First-principles data

- HfZrTiSe$_6$ in P3m1, on the lattice of HfZrTiS6: r2SCAN+D3(BJ) density of states N(E) averaged over approximately E$_F$ ± 0.2 eV 0.138 states/eV per atom
- PbGe$_3$C$_2$ in P3m1, external pressure of 5 GPa: SOGGA (remark: doubtful) density of states N(E) averaged over approximately E$_F$ ± 0.2 eV 0.199 states/eV per atom
- Ta3Rh5 in Cmmm, -0.8% biaxial strain in the (001) plane: BEEF-vdW density of states N(E) averaged over approximately E$_F$ ± 0.2 eV 0.864 states/eV per atom, strain energy 1.655 meV/atom, mean in-plane stress σ$_∥$ (positive = tensile) -2.030 GPa
- Pd$_3$Na$_2$ in Immm: rev-vdW-DF2+U density of states N(E) averaged over approximately E$_F$ ± 0.2 eV 0.524 states/eV per atom
- In4AlAs3Sb2 in R3m, +1.5% biaxial strain in the (0001) plane: AM05 density of states N(E) averaged over approximately E$_F$ ± 0.2 eV 0.044 states/eV per atom
- ZrAgSn in I4mm: r2SCAN density of states N(E) averaged over approximately E$_F$ ± 0.2 eV 0.586 states/eV per atom, avg. Fermi velocity v$_F$ 4.829 10⁵ m/s, Drude plasma energy ħω_p averaged over directions 4.679 eV, basal-plane Drude plasma energy ħω_p 5.151 eV, intraband plasma frequency ω$_p$ (E ∥ c) 3.554 eV, ρ × λ (directional average) 12.82 10⁻¹⁶ Ω m²
- Ti$_2$YN$_3$ in P-3m1: rev-vdW-DF2 density of states N(E) averaged over approximately E$_F$ ± 0.2 eV 0.349 states/eV per atom
- CuV in Cmmm: LDA density of states N(E) averaged over approximately E$_F$ ± 0.2 eV 1.073 states/eV per atom, avg. Fermi velocity v$_F$ 2.734 10⁵ m/s
- Nb3Mn2Pd in P4/mmm: HSE06 density of states N(E) averaged over approximately E$_F$ ± 0.2 eV 0.499 states/eV per atom
- SnInSb in F-43m: revTPSS density of states N(E) averaged over approximately E$_F$ ± 0.2 eV 0.661 states/eV per atom, avg. Fermi velocity v$_F$ 9.258 10⁵ m/s
- TiW$_2$NbC$_4$ in Cmm2: r2SCAN+SOC density of states N(E) averaged over approximately E$_F$ ± 0.2 eV 0.635 states/eV per atom
- L12 Rh$_3$Ti: MS2 density of states N(E) averaged over approximately E$_F$ ± 0.2 eV 0.770 states/eV per atom, avg. Fermi velocity v$_F$ 4.442 10⁵ m/s